First-principles data

When BaZrO2Cl2 in P4mm is calculated with PBEsol, the average electron effective mass is 0.72 m_e.

When In2PSb in P3m1 is calculated with PBEsol, the bulk modulus B0 is 51 GPa.

When VNb2CN2 in P-6m2 (with the lattice vectors of TaNb2CN2) is calculated with PBE, the mean density of states in a window of roughly ±0.2 eV centred on EF is 0.478 states/eV per atom.

When YScIn2N4 in Pmmm (+2% uniaxial strain along [001]) is calculated with PBEsol (remark: without LO-TO splitting), the ω_max(Γ) is 546 cm⁻¹.

We ran vdW-DF-cx on ordered InP0.25As0.75 in Pmm2 ((001) in-plane biaxial strain of -1.2%) and found that its E_strained − E_unstrained is 1.829 meV per atom and its direction-averaged in-plane stress σip (positive for tension) is -0.892 GPa.

When AgBi2 in P6/mmm is calculated with SevenNet-l3i5 (machine-learned potential), the volume per atom is 29 Å³ per atom.

When TaNbO5 in Pmm2 is calculated with MS2, the calculated band gap is 2.3 eV.

When TaGeSi in Fdd2 is calculated with r2SCAN, the formation enthalpy is -0.3 eV per atom.

When Ti4In2BO in P-3m1 is calculated with r2SCAN, the formation enthalpy is -1.0 eV per atom.

We ran revTPSS on Sr3HfZr2O9 in P4/mmm ([001] axis strained uniaxially by +1%) and found that its E_strained − E_unstrained is 1.196 meV per atom and its σ (uniaxial, tension positive) is 3.022 GPa.

When Pb4SSe2Te in P3m1 (with the lattice vectors of Hg4SSe2Te) is calculated with PBE, the calculated band gap is 0.0 eV.

We ran PET-OMat-S (machine-learned potential) on ordered Sn0.1Si0.4Ge0.5 in I-4 and found that its bulk modulus B0 is 65 GPa.